Task: estimate the DFT-r2SCAN result for MnNiGe [P-62m].
Answer: absorption cross section per unit volume of a small sphere in water from 400 to 700 nm 15 μm²/μm³ and absorption cross section per unit volume of a small sphere in water from 700 to 1350 nm 5.4 μm²/μm³